Crystal, Method, Remark, Thermochemical threshold energy at 0 K [eV]
the gas-phase dissociative ionization e⁻ + TaCl3(OH) → TaCl3⁺ + OH + 2 e⁻, B2GP-PLYP-D3(BJ)//ωB97X-D3(BJ), not checked against measurements, 12.42